First-principles data

Within DD-r²SCAN, vanadium on the Ga site in monoclinic ZnGaInO4 in P2/m (ordered cation sublattice, most stable configuration taken separately for each charge state) (remark: not checked against measurements) is found to have a relaxation volume ΔV_rel of the 0 charge state of 2.1 Å³.
Within r²SCAN, a native N interstitial (N_i) in β-Si3N4 (charge +1, C1 symmetry, local vibrational mode: the highest of 2, mainly a stretch of N-N) (remark: the structure may be metastable in r2SCAN) is found to have a mode frequency (harmonic) of 1648 cm⁻¹, a harmonic vibrational frequency with the defect's ¹⁴N replaced by ¹⁵N of 1620 cm⁻¹ and a vibrational frequency in the harmonic approximation with an N at 1.25 Å from the defect's N labeled as ¹⁵N rather than ¹⁴N of 1621 cm⁻¹.
The etch step (*O)2(*S)SiF + HF(g) + H2O(g) → (*O)(*S)SiF2 + *OH + H2O(g) (HF breaking the Si-O back bond, with H2O as the proton's relay; S in place of one of the site's O neighbours) on α-cristobalite SiO2(101) with 4.9 single silanols per nm² (1.63 nm² cell) was studied in RPBE//r²SCAN+rVV10 (remark: r2SCAN+rVV10 missed its lab check on barriers), where its barrier height measured from the adsorbed state equals 1.51 eV, its saddle-point energy relative to the separated reactants equals 0.91 eV and its E_a,rev (from the adsorbed products) equals 0.49 eV.
Within PBEsol ΔSCF on r²SCAN+rVV10 geometries, a Cl atom (bonded to Hf of the surface; accepting an H bond from O) of reacted HCl (split into Cl (on Hf) and H (on O)) on bare (001) surface of monoclinic HfO2 (0.95 nm⁻² coverage) (remark: not checked against measurements; the surface is metastable, as it has a lower form; other products may be lower) is found to have a chemical shift ΔE_b of the chlorine 2p3/2 binding energy relative to chlorine bonded to hydrogen in HCl vapour of -2.93 eV.
Within r²SCAN, vanadium on the Ti site in rock-salt TiN in Fm-3m (remark: not checked against measurements) is found to have an elastic dipole P, with P_ij = P δ_ij (positive for expansion of the host) of -1.4 eV.
N on O's site in cubic Y2O3 in Ia-3 was studied in DD-RSH-CAM, where its d_NN(N–Y) at q = -1 equals 2.21 Å and its off-center distance of the N dopant, charge state -1 equals 0.03 Å.
Within rev-vdW-DF2//r²SCAN+rVV10, hydroxylated β-Ga2O3(010) (5.8 terminal + 5.8 bridging OH per nm²) with adsorbed BCl3 (molecularly adsorbed at 0.73 per nm²) (remark: not checked against measurements; a bond of the surface opens) is found to have an E_slab+ads − E_slab − E_ads,free of -1.38 eV.
Within ωB97X-D3(BJ), gaseous SnCl2(NH2)2⁻ (doublet, anion of: diamidodichlorotin) is found to have a zero-point energy correction of 1.434 eV.
Within r²SCAN+rVV10, H2 adsorbed on a full inhibitor layer of aniline (bound by aniline + OH* → C6H6N* + H2O; 2.3 per nm²) on monoclinic ZrO2(-111), hydroxylated (4.5 bridging OH per nm²) (simulation cell cross-section 1.33 nm²) is found to have a supercell dipole moment change due to adsorption, positive when the positive end points to the vacuum of 0.01 e Å, a ΔZPE for adsorption of 0.06 eV and a harmonic ΔS of adsorption at 250 °C and 1 bar of -77 J/(mol K).
One N2 molecule in vitreous Ta2O5 (most stable site in a single supercell, center 2.29 Å from the nearest unperturbed host atom, shortest guest–host distance d(N–O) = 2.47 Å) was studied in PBE0-D3(BJ) on r²SCAN+rVV10 geometries (remark: not checked against measurements; a learned potential made the glass), where its solution energy (relative to the free gas, negative if bound) equals 0.68 eV.
The removal of one surface atom as Ru(g) on Ru(0001) slab, initially bare, with N surface coverage of 4.0 atoms per square nanometre (0.76 nm^2 surface supercell) was studied in RPBE//r²SCAN+rVV10 (remark: not checked against measurements; an upper bound), where its minimum removal energy over the sites sampled, any ligands coming from the surface equals 7.86 eV.
zinc-blende-type Al0.67Sc0.33N alloyed with La at a cation fraction of 16.7% (zero pressure, one Al24Sc16La8N48 SQS) was studied in GGA-PBEsol (remark: not checked against measurements), where its energy above the wurtzite phase equals 115.4 meV per formula unit.
Within HSE06-D3(BJ)//r²SCAN+rVV10, pyridine adsorbed on amorphous TiO2 with 4.1 OH/nm² (simulation cell cross-section 1.46 nm²) (remark: not checked against measurements; one patch of a glass that a learned potential made) is found to have a molecular adsorption energy (negative if bound) of -1.44 eV.
Within harmonic transition-state theory on optB88-vdW//rev-vdW-DF2, the step N2H4* + O* → NH2NH* + OH* on Mo(110) with a preadsorbed O coverage of 10.7 nm⁻² (cell cross-section 1.12 nm^2) (remark: the same calculation in rev-vdW-DF2 missed its lab check on clean surfaces' barriers; the layer has a lower arrangement that the search missed; the layer rearranges into a higher form than its reference, and a lower one may exist) is found to have a log₁₀(k_1/s⁻¹), forward step, per site with θ = 1 for each adsorbed reactant, T = 200 °C of 0.4, a log₁₀(k_1/s⁻¹), forward step, per site with θ = 1 for each adsorbed reactant, T = 300 °C of 2.5, a log₁₀(k_1/s⁻¹), forward step, per site with θ = 1 for each adsorbed reactant, T = 400 °C of 4.0 and a log₁₀(k_−1/s⁻¹), reverse step, per site with θ = 1 for each reacting adsorbate, T = 300 °C of 0.3.
Within HSE, polar Pca2₁ HfO2 with cation-site fractions of 12.5% Y and 12.5% Ta (zero stress, single Hf24Y4Ta4O64 SQS, single domain, axis 1 ∥ long axis, axis 3 ∥ P (fluorite reference)) (remark: not checked against measurements) is found to have a piezoelectric strain coefficient d33 of -2.0 pm/V, a piezoelectric strain coefficient d31 of -6.0 pm/V, a piezoelectric strain coefficient d32 of -1.4 pm/V, a piezoelectric strain coefficient d15 of -4.6 pm/V, a piezoelectric strain coefficient d24 of 6.4 pm/V and a piezoelectric strain coefficient d33,f of a laterally clamped film, along c of -3.79 pm/V.
Within ωB97X-D3(BJ), gaseous SiH2(OH)⁻ (singlet, anion of: dihydrido(hydroxo)silicon) is found to have a distance from central Si to ligand H of 1.559 Å, a distance between the silicon and oxygen atoms of 1.758 Å, a H-Si-H bond angle of 92 deg and an angle between the Si–H and Si–O bonds of 99 deg.
Heusler AlTiCu2 (r2SCAN-optimized geometry) was studied in r²SCAN, where its ρλ at constant λ equals 11.5 ×10⁻¹⁶ Ω m².
The band of the antisymmetric deformation of NH3 bonded to Al (mixed with the scissor of NH2 bonded to Al; 7 modes per cell) on AlN(0001) with NH2 and NH3 coadsorbed in a 3:1 ratio and occupying all top-layer Al sites (supercell cross-section 1.0 nm²) was studied in r²SCAN+rVV10 (remark: the slab has an unscreened polarization field), where its portion of the band attributable to the stated motion equals 80 %.
rutile TiO2 with 1 Al_Ti and 1 H_i per 8-f.u. cell (most stable candidate in the search, (101) layer of P1 symmetry locked in plane to the RuO2 lattice, rutile prototype axes) was studied in r²SCAN+rVV10 (remark: not checked against measurements; for one orientation of the dopants), where its unit-cell dimension a equals 4.658 Å, its cell parameter along the b axis equals 4.410 Å, its unit cell parameter c equals 2.951 Å, its cell volume per formula unit equals 30.29 Å³ and its largest departure of a unit-cell angle from 90° equals 0.7 deg.
gaseous Co(C6H10)(C5H5) (C6H10 has SMILES C=C(C)C(=C)C) (from the crystal with space group P21/c, 4 formula units per primitive cell) was studied in rev-vdW-DF2, where its dipole moment magnitude equals 0.99 D and its mean Co–C bond distance equals 2.026 Å.
An isolated [110] wire in vacuum, 0.81 nm in diameter, of cubic Rh in Fm-3m (10-atom repeat unit) was studied in PBEsol on rescaled r²SCAN geometries (remark: functionals differ widely on its moments), where its largest local magnetic moment on any atom equals 0.46 Bohr magnetons, its algebraically smallest magnetic moment on any atom (largest moment defined as positive) equals 0.22 Bohr magnetons and its sum of local magnetic moments per 10-atom cell equals 3.38 Bohr magnetons.
HfO2 + 3.12 at.% Ca (cation basis), orthorhombic Pbca, antipolar, with 1.56% of O sites empty to balance the dopant charge (epitaxially strained to the (001) plane of the polar phase at +1% biaxial strain, in its own lowest-energy orientation, single Hf31CaO63 SQS) was studied in r²SCAN (remark: not checked against measurements), where its energy relative to the polar o-phase (Pca2_1) film equals -18.0 meV per formula unit.
The reaction [C12H28NSi]* + Hf(NMe2)4 → NMe2* + [C12H28NSi]Hf(NMe2)3* (Hf(NMe2)4 = tetrakis(dimethylamido)hafnium) at a full inhibitor layer of (dimethylamino)dimethyl(octyl)silane (bound by SiMe2(nOct)(NMe2) → SiC12H28N* + ½ H2; 1.3 per nm²) on bare Cu(111) (1.48 nm² cell) was studied in optB88-vdW//r²SCAN+rVV10 (remark: not checked against measurements; an unconfirmed saddle), where its ΔE‡ relative to the separated reactants equals 0.78 eV and its barrier height measured from the adsorbed state equals 1.78 eV.
TaSi2 growth on the Si-terminated TaSi2(10-12) surface by thermal ALD with sequential pulses of Ta(N(CH3)2)5 and then SiH3Cl (doses: 10 Pa for 2 s then 100 Pa for 10 s, with 5 s purges) was studied in a mean-field microkinetic model on optB88-vdW//rev-vdW-DF2 (worse than guessing on published processes) (remark: this model missed its lab check; the model has no sink for the precursor's carbon, so any that stays limits growth; saturation is unsure, as dense layers rebuild the surface; no growth of TaSi2, with solid SiC favoured; that may be false, as this functional puts deposition too far uphill; not yet steady), where its net Si GPC at 400 °C equals 0.0077 atoms/nm² and its net Ta GPC at 400 °C equals 0.00 atoms/nm².